Computed values

* SrPdPtIn in R3m: DFT (r2SCAN) computed Eg 0.00 eV
* Ag2ScF5 in Pnma: hybrid DFT (HSE06) computed Eg 3.82 eV
* triclinic Ag3Ru(NH3)6(CN)6·2H2O in P-1: hybrid DFT (HSE06) computed Eg 2.37 eV
* tetragonal Co-Sn compound Co5Sn7 in I4mm: DFT (r2SCAN) computed Eg 0.00 eV
* rhombohedral MgPTe3 in R-3: hybrid DFT (HSE06) computed Eg 1.79 eV
* orthorhombic bilayer calcium ruthenate in Cmc2_1: hybrid DFT (HSE06) computed Eg 0.52 eV
* C11H9F2N3O2 in P21: r²SCAN+rVV10 computed Eg 4.20 eV
* Mn5Ge3B in P63/mcm: DFT (r2SCAN) computed Eg 0.00 eV
* triclinic potassium strontium copper chloride KSrCu2Cl6 in P-1: hybrid DFT (HSE06) computed Eg 0.00 eV
* Rb2KCdCl5 in Immm: hybrid DFT (HSE06) computed Eg 4.95 eV
* cubic gallium aluminum antimonide Ga7AlSb8 in F-43m: hybrid DFT (HSE06) computed Eg 0.93 eV
* orthorhombic Ga2Al4O8(O2) in Pnnm: GW (G0W0@r²SCAN) computed Eg 6.98 eV